Computed values

ordered Hg0.4Zn0.6Se0.6Te0.4 (Cm, No. 8) by r2SCAN+D3(BJ)-ATM (remark: doubtful) -> hole mass (harmonic mean over directions) 0.122 m_e
MgSn2Sb2 (Cmc21) by LDA (remark: doubtful: it includes the strain energy of another functional's geometry) -> energy of formation -0.1 eV/atom
As1 Sc1 Se1 (Pnma, No. 62), (001) surface plane, d_slab = 9.0 Å by GGA-PBEsol -> ionization energy 4.5 eV
Rh3 Sn1 (I4/mmm, No. 139), point defect Bi_Sn, sublattice concentration 1/8 by LDA (remark: doubtful: it includes the strain energy of another functional's geometry) -> substitution energy 1.5 eV
ordered MoAs0.5P0.5 (P-6m2, No. 187) by r²SCAN -> density of states within about 0.4 eV of the Fermi level 0.420 states/eV per atom
Mo1 V6 (R-3, No. 148) by MACE-MPA-0 (machine-learned potential) -> energy of formation 0.0 eV/atom
Cu2 Ge1 Pd6 (P-62m, No. 189) by vdW-DF3-opt2 (remark: doubtful: it includes the strain energy of another functional's geometry) -> energy of formation -0.2 eV/atom
Bi1 C2 Sc4 (R-3m, No. 166), point defect Pb_Bi, sublattice concentration 1/4 by r²SCAN -> lattice constant a 3.388 Å, lattice constant c 39.25 Å, mean distance from the doped site to its 12 nearest neighbours 3.295 Å, change in volume per atom -0.033 %
Fe2 Ni7 (P-31m, No. 162), (0001) surface plane, d_slab = 18.1 Å by HSE -> work function 4.1 eV
Pd2 Sb1 Zr1 (P63/mmc, No. 194), point defect Si_Sb, sublattice concentration 1/8 by r²SCAN -> density of states within about 0.4 eV of the Fermi level 0.497 states/eV per atom
Co3 Ir5 Ru4 (P3m1, No. 156) by GGA-PBEsol -> largest spin moment on one atom 1.411 μB
Ag1 Au1 Hf2 Zr4 (P4/mmm, No. 123) by GGA-PBEsol -> density of states within about 0.4 eV of the Fermi level 0.833 states/eV per atom, energy of mixing from HfZr2Ag and HfZr2Au in the P4/mmm structure -2.743 meV/atom
Mo1 V3 (Cmcm, No. 63), (010) surface plane, d_slab = 4.2 Å by EV93 -> work function 4.0 eV
Co6BSn2 (Fm-3m), (111) surface, 8.6 Å film by GGA-PBEsol -> surface energy 2.0 J/m2
Ta2GaC MAX phase, point defect Ir_Ta, sublattice concentration 1/16 by GGA-PBEsol -> substitution energy 2.3 eV
MoSTe (Pmmn), sheet, 1 layer by r2SCAN+D3(BJ)-ATM -> ionization energy 5.3 eV
Ag1 F4 Pd1 (C2/m, No. 12), (100) surface plane, d_slab = 10.7 Å by GGA-PBEsol -> mean distance to the nearest neighbour 2.048 Å, distance between the film's outermost nuclei 9.621 Å, shortest distance between two atoms 1.955 Å
HfMoO4 (I41/amd), neutral Mo-on-Hf antisite, 24-atom cell by TASK -> net spin moment of the cell 10.01 μB, largest spin moment on one atom 1.950 μB
Sc1 Se2 Y1 (P4/mmm, No. 123) by LDA -> density of states within about 0.4 eV of the Fermi level 0.623 states/eV per atom
cadmium germanium nitride, (010)-oriented film, ~14 Å thick, indexed on the ordered crystal's axes, outermost Cd replaced by Hg by HISS -> calculated smallest direct gap 2.924 eV
Ba1 Ga4 Pt2 Rh1 (R-3m, No. 166), (10-10) surface plane, d_slab = 4.9 Å by HISS -> density of states within about 0.2 eV of the Fermi level 0.347 states/eV per atom
Ba2RuIrGa6 (Fm-3m), Sn substituting for Ga, 1 in 24 by SevenNet-0 (machine-learned potential) (remark: doubtful: the cells may differ in a second way, such as a distortion that only some of them made, so their differences needn't come from the stated change) -> substitution energy -2.3 eV
WReSSe3 (Pmn21) by rVV10 -> energy of formation -0.3 eV/atom
Cr1 Ru3 (P63/mmc, No. 194) by r²SCAN -> bulk modulus 320 GPa